DFT results

trigonal CsHf2PTe2 in P-3m1 by r²SCAN+rVV10 => magnetization M 0.00 μB per atom